Simulation summary

Task: estimate the r2SCAN result for RhPtAuIn (Pmmm).
Answer: energy of formation -0.28 eV/atom

Task: estimate the r2SCAN result for Pd5AuBi (P4/mmm).
Answer: interband ε2 (0.5 eV) 80, interband ε2 (0.75 eV) 34, interband ε2 (1 eV) 33, interband ε2 (1.25 eV) 25, interband ε2 (1.5 eV) 26 and interband ε2 (2 eV) 16

Task: estimate the r2SCAN+rVV10 result for CsInSe2 (C2/c).
Answer: mean electron mass 0.26 m_e

Q: What does r2SCAN+U give for Hg₂PuF₈ (I-4)?
A: The site moments (Pu) is 3.51 μB.

Task: estimate the r2SCAN+rVV10 result for CsCaI₂Cl (P4/mmm).
Answer: energy of formation -2.11 eV/atom

Q: What does r2SCAN give for C15 SrPt₂?
A: The energy of formation is -0.95 eV/atom.

Q: What does r2SCAN give for Sc2Ti4Cu3N3 (C2/c)?
A: The mean Bader basin volume (Sc) is 11.0 Å³, the mean Bader basin volume (Ti) is 9.8 Å³, the mean Bader basin volume (Cu) is 19.5 Å³ and the mean Bader basin volume (N) is 11.9 Å³.

Q: What does r2SCAN give for ScMgSn (Pnma)?
A: The states at Fermi level with spin-orbit coupling is 0.57 per eV per atom.